Calculated properties

With DFT-PBEsol, we obtain for neutral Va_O (site 4 of 4) in VWNb2O8 in Cmm2 (24-atom cell, μi = μi(pure element)) (remark: not the ground state) a formation energy of 5.9 eV. With PET-MAD-S 1.6 (machine-learned potential), we obtain for Si substituting for Ga (next to 1 As, 3 In and 3 Li) in Li2InGa2As in P3m1 (1 in 12) a substitution energy of 0.6 eV.